orthorhombic In7AlAs8 (Pmm2, orthorhombic) / DFT-PBE (remark: doubtful: it includes the strain energy of another functional's geometry) / formation enthalpy -0.3 eV/atom